Simulation summary

With DFT (r2SCAN), we obtain for La2ScPt4Ga3 (space group P-4m2, #115) a mean Bader charge (La) of 1.62 e, a mean Bader charge (Sc) of 1.55 e, a mean Bader charge (Pt) of -1.39 e and a mean Bader charge (Ga) of 0.26 e.
Calculations on Ba2Ag3GaGe4 (space group P-4m2, #115) with DFT (r2SCAN) yield a mean Bader charge (Ba) of 1.27 e, a mean Bader charge (Ag) of -0.37 e, a mean Bader charge (Ga) of 0.09 e and a mean Bader charge (Ge) of -0.38 e.
Calculations on ordered Hf0.75Zr0.25Al2 (space group R3m, #160) with DFT (r2SCAN) yield a mean Bader charge (Hf) of 0.85 e, a mean Bader charge (Zr) of 0.96 e and a mean Bader charge (Al) of -0.44 e.
With DFT (r2SCAN), we obtain for SrPt2Al4 (space group Pnma, #62) a mean Bader charge (Sr) of 1.26 e, a mean Bader charge (Pt) of -3.58 e and a mean Bader charge (Al) of 1.48 e.